Computed values

| Compound | Symmetry | System | Theory | Remark | Quadrupole coupling eQVzz/h of ¹¹⁵In [MHz] | Net spin on the atom (in its Voronoi cell) [electrons] |
|---|---|---|---|---|---|---|
| ZnGaInO4 | P2/m, #10 | (O_{i}–Al_{Zn}) defect complex, Ga and Zn ordered in rows, charge 0, spin 1/2, about C1 symmetry, nucleus: In with 6 O at 2.16 to 2.23 Å, 3.44 Å from the atom with the most spin | r2SCAN on HSE06 geometries | this charge is never the stable one | 131 | 0.000 |
| bixbyite In2O3 | Ia-3, #206 | point defect Al_{In}, charge +1, spin 1/2, on the In site with 6 O at a mean 2.19 Å, about C2 symmetry, nucleus: In with 5 O at 2.11 to 2.19 Å, 2.53 Å from the atom with the most spin, mean of 2 alike | PBEsol on HSE06 geometries | - | -128 | 0.004 |